DFT results

Si-terminated bare CoSi2(111) surface (outermost trilayer Si-Co-Si), surface Co atom (bonded to 7 Si, and to I of the adsorbate; 0.5 Å below the adsorbate-free surface's top heavy atom) beside reacted HI (split into I (on Co and Si) and H (on Co)), coverage = 0.91/nm2
functional: r2SCAN ΔSCF on r2SCAN+rVV10 geometries
remark: its lab check passed, but had no case like this; its calibration, in a metal, may not carry over; other products may be lower
cobalt 2p3/2 electron binding energy below the Fermi level after calibration against a single experimental peak: 778.26 eV

bare Co(0001), surface Co atom (bonded to H and 9 Co, and to Si of the adsorbate; 0.1 Å above the adsorbate-free surface's top heavy atom; one of 3 alike) beside reacted SiH3(NiPr2) (split into C6H15NSi (on Co) and 2 × H (on Co)), coverage 1.19 per nm²
functional: PBEsol ΔSCF on r2SCAN+rVV10 geometries
remark: its lab check passed, but had no case like this; its calibration, in a metal, may not carry over; other products may be lower; about the mean of a spin-split line
cobalt 2p3/2 electron binding energy below the Fermi level after calibration against a single experimental peak: 778.32 eV